tetragonal Ga₂AsP(001) [zincblende (100)] covered by cubic ScS(100); r2SCAN+rVV10 (remark: this method failed a lab check: work of separation); work of separation 0.991 J/m²
cubic Ge(100) covered by trigonal SrZn₂P₂(101̄1), lattice match 2; r2SCAN+rVV10 with HSE06 band edges; valence offset (film less substrate) -0.283 eV; conduction offset (film less substrate) 0.491 eV